Simulation summary

formula  symmetry  case  method  remark  result
ordered W0.5Mo0.5SeTe  P-3m1  W-site Nb, 1 in every 6 substituted  optB88-vdW  doubtful  total spin moment per cell 0.166 μB; maximum local spin moment 0.042 μB
cubic AlP  -  Al-site Ir, 1 in every 27 substituted  r²SCAN  doubtful  total spin moment per cell 0.250 μB; maximum local spin moment 0.080 μB
ZnTa2N4  Fd-3m  neutral Ta vacancy, 28 atoms/cell  PBEsol+SOC  -  total spin moment per cell 1.023 μB; maximum local spin moment 0.154 μB; largest single-atom μ_orb (magnitude) 0.003 μB
CsMgTlF4  I4mm  neutral F vacancy (2-fold site), 35-atom cell  DFT-LDA  doubtful  total spin moment per cell 0.007 μB; maximum local spin moment 0.001 μB
K2AsHF6  P1  neutral F vacancy (site 2 of 6), 30 atoms/cell  DFT-LDA  -  total spin moment per cell 1 μB; maximum local spin moment 0.746 μB
B4P2AsSb  R3m  neutral Sb vacancy, 72 atoms/cell  mBEEF  -  total spin moment per cell 0.999 μB; maximum local spin moment 0.340 μB
Ba3Rh2BiO9  P-3m1  neutral C at an interstitial site, 30 atoms/cell  TM  -  total spin moment per cell 2 μB; maximum local spin moment 0.643 μB
BaCaCuBiO5  P4mm  Ca-site K, 1 in every 4 substituted  HSE  doubtful  total spin moment per cell 4.001 μB
tetragonal zircon BiVO4  I41/amd  vanadium-site Pt, 1 in every 6 substituted  GGA-PBEsol  -  total spin moment per cell 1 μB; maximum local spin moment 0.269 μB
LaLuNb2O8  P2  neutral Nb vacancy (6-fold site), 24-atom cell  GGA-PBEsol  -  total spin moment per cell 5 μB; maximum local spin moment 1.012 μB
HMnOCl  Cmc21  neutral O vacancy, 32-atom cell  r2SCAN+rVV10  -  total spin moment per cell 0.000 μB; maximum local spin moment 4.391 μB
Pb3Hf2SnO9  P3m1  neutral Hf vacancy (site 1 of 2), 30 atoms/cell  r²SCAN  doubtful: the moment doesn't fit the electron count, so bands are partly filled on this k-mesh  total spin moment per cell 3.125 μB; maximum local spin moment 0.977 μB
ferroelectric LiNbO3  R3c  neutral F at an interstitial site, 40 atoms/cell  TASK  -  total spin moment per cell 1 μB; maximum local spin moment 0.490 μB
MgTe  R3m  Mg-site In (site 1 of 3), 1 in every 21 substituted  PBEsol+D3  doubtful: the moment doesn't fit the electron count, so bands are partly filled on this k-mesh  total spin moment per cell 0.750 μB; maximum local spin moment 0.202 μB
AgCl  R3m  Se substituting for Cl (site 2 of 4), 1 in 16  HSE  doubtful  total spin moment per cell 1 μB
thortveitite-type In2Si2O7  -  Si-site Nb, 25% Nb substitution  TASK  -  total spin moment per cell 1 μB; maximum local spin moment 0.767 μB